First-principles data

r2SCAN-D4/SMD//B3LYP-D4 gives the H2F3⁻-induced splitting of the Si–N bond of the water-solvated silicon nitride cluster SiF3-NHSiH3 (1 M etchant, 3 more waters treated explicitly, associative channel, distinct from the lowest-lying path found) (remark: this method missed its lab check; ωB97M-V's Si-N barriers are far below those from measured etch rates) a Gibbs energy barrier at 25 °C (largest rise from the reactants or any minimum reached first) of 37.7 kJ/mol. ωB97M-V/SMD//B3LYP-D4 predicts that the aqueous cleavage of the Si-O bond of Si(OH)3-OSO2OH (a cluster model of SiO2 in sulfuric acid) by OH⁻ (with 3 extra explicit water molecules and 1 M etchant, via an associative route) (remark: this method missed its lab check) has a Gibbs energy barrier at 25 °C (largest rise from the reactants or any minimum reached first) of 39.8 kJ/mol and a log10 of the Eyring rate per bond in s⁻¹ (25 °C, 1 mol/L of etchant) of 5.8. ωB97M-V/SMD//B3LYP-D4 gives H2PO4⁻-assisted hydrolysis of the Si–N bond in Si(OH)3-N(SiH3)2 (a silicon nitride cluster model) in aqueous solution (with 3 extra explicit water molecules and 1 M etchant, via an associative route) (remark: this method missed its lab check; ωB97M-V's Si-N barriers are far below those from measured etch rates) a Gibbs energy barrier at 25 °C (largest rise from the reactants or any minimum reached first) of 82.3 kJ/mol, a log10 of the Eyring rate per bond in s⁻¹ (25 °C, 1 mol/L of etchant) of -1.6 and a log10 of the second-order Eyring rate constant per bond in L mol⁻¹ s⁻¹ (25 °C, dilute limit) of -1.6. LC-ωPBE-D3(BJ)/SMD//B3LYP-D4 gives the F⁻-assisted reaction SiH2(GeH3)-GeH3 + H2O (aq, Si-Ge cleavage, SiGe cluster model) (explicit solvation by 3 extra waters, 1 molar etchant, direct channel, not via an adduct) (remark: this method missed its lab check; ωB97M-V's barriers for Ge and SiGe are far above those from measured etch rates) a Gibbs energy barrier at 25 °C (largest rise from the reactants or any minimum reached first) of 112.3 kJ/mol and a log10 of the Eyring rate per bond in s⁻¹ (25 °C, 1 mol/L of etchant) of -6.9. ωB97M-V/C-PCM//B3LYP-D4 predicts that the aqueous cleavage of the Si-N bond of Si(OH)3-NHSi(OH)3 (a cluster model of silicon nitride) by H3PO4 (3 further explicit waters, etchant at 1 mol/L, associative path) (remark: this method missed its lab check; ωB97M-V's Si-N barriers are far below those from measured etch rates) has a Gibbs energy barrier at 25 °C (largest rise from the reactants or any minimum reached first) of 35.1 kJ/mol and a log10 of the Eyring rate per bond in s⁻¹ (25 °C, 1 mol/L of etchant) of 6.6. LC-ωPBE-D3(BJ)/SMD//B3LYP-D4 predicts that the aqueous oxidation of the Ge-Ge bond of GeH3-GeH3 (a cluster model of germanium) by H2O2 (oxidation by a one-step mechanism, 1 mol dm⁻³ etchant, 3 explicit water molecules added) (remark: this method missed its lab check; B3LYP-D4 and ωB97M-V disagree, so the saddle may be misplaced; ωB97M-V's barriers for Ge and SiGe are far above those from measured etch rates) has a Gibbs energy barrier at 25 °C (largest rise from the reactants or any minimum reached first) of 213.0 kJ/mol and a log10 of the Eyring rate per bond in s⁻¹ (25 °C, 1 mol/L of etchant) of -24.5. r2SCAN-D4/SMD//B3LYP-D4 gives the aqueous cleavage of the Si-Si bond of Si(SiH3)(CH3)(OH)-SiH3 (a cluster model of silicon with carbon) by water (model with 3 extra explicit waters, reacting directly in pure water without forming an adduct) (remark: this method missed its lab check) a Gibbs energy barrier at 25 °C (largest rise from the reactants or any minimum reached first) of 103.5 kJ/mol and a log10 of the Eyring rate per bond in s⁻¹ (25 °C, in pure water) of -5.3. r2SCAN-D4/SMD//B3LYP-D4 gives the aqueous cleavage of the Si-N bond of Si(NH2)3-NH2 (a cluster model of silicon nitride) by HO2⁻ (keeping its O-O bond) (with 3 extra explicit water molecules and 1 M etchant, via an associative route) (remark: this method missed its lab check; ωB97M-V's Si-N barriers are far below those from measured etch rates) a Gibbs energy barrier at 25 °C (largest rise from the reactants or any minimum reached first) of 43.6 kJ/mol and a log10 of the Eyring rate per bond in s⁻¹ (25 °C, 1 mol/L of etchant) of 5.1.